Computed values

## Au2AsPO8 (C2)
r2SCAN meta-GGA results
effective mass of electrons: 3.02 mₑ

## rhombohedral InSe2Y (No. 166)
DFT (PBEsol) results
remark: doubtful
effective mass of electrons: 0.60 mₑ

## MgAg2SiSe4 (I-42m)
DFT (PBEsol) results
effective mass of electrons: 0.11 mₑ

## monoclinic Br6PRb (No. 12)
HSE12 results
effective mass of electrons: 0.70 mₑ

## RbLi2As (Fm-3m)
vdW-DF3-opt1 results
effective mass of electrons: 0.16 mₑ

## trigonal rubidium hafnium chloride (Rb2HfCl6) (No. 164)
DFT-LDA results
remark: doubtful
effective mass of electrons: 1.82 mₑ

## MgSnPAs (Cc)
TASK results
effective mass of electrons: 0.21 mₑ

## tetragonal BeK2O2 (No. 139)
SCAN+rVV10 results
effective mass of electrons: 0.50 mₑ

## orthorhombic Bi6Ca4O13 (No. 38)
DFT (PBEsol) results
remark: doubtful
effective mass of electrons: 0.41 mₑ

## orthorhombic As3CsMg2Zn2 (No. 47)
r2SCAN meta-GGA results
effective mass of electrons: 0.17 mₑ

## orthorhombic O4SbSc (No. 65)
r2SCAN meta-GGA results
effective mass of electrons: 0.36 mₑ

## monoclinic CaCu2S3SeSi (No. 8)
r2SCAN+SOC results
effective mass of electrons: 0.38 mₑ

## tetragonal GaKS4Sn (No. 82)
r2SCAN meta-GGA results
effective mass of electrons: 0.51 mₑ

## rhombohedral BaMgTe2 (No. 160)
DFT (PBEsol) results
remark: doubtful
effective mass of electrons: 0.52 mₑ

## tetragonal AlB4N5 (No. 119)
DFT (PBEsol) results
effective mass of electrons: 0.50 mₑ

## triclinic ordered CuIn0.5Ga0.5Se1.5S0.5 (No. 1)
HISS results
effective mass of electrons: 0.15 mₑ

## cubic rubidium hexafluorotantalate (RbTaF6) (No. 225)
r2SCAN meta-GGA results
remark: doubtful
effective mass of electrons: 8.49 mₑ

## monoclinic Pb3S3TeZn (No. 6)
HISS results
effective mass of electrons: 0.57 mₑ

## rhombohedral InS2Sc (No. 166)
DFT (PBEsol) results
remark: doubtful: the gap is so narrow that the bands may be inverted
effective mass of electrons: 0.94 mₑ

## monoclinic ordered Zn0.5Cd0.5N2F2 (No. 12)
DFT-LDA results
effective mass of electrons: 0.81 mₑ

## orthorhombic BeS2Se2Zn3 (No. 38)
r2SCAN+rVV10 results
effective mass of electrons: 0.22 mₑ

## tetragonal AlNaSe2 (No. 122)
DFT-LDA results
effective mass of electrons: 0.21 mₑ

## CdZn2S3 (I-4m2), +2.25% biaxial strain in the (001) plane, other dimensions held
DFT-LDA results
effective mass of electrons: 0.13 mₑ

## orthorhombic CuKS (No. 63)
DFT-LDA results
effective mass of electrons: 0.47 mₑ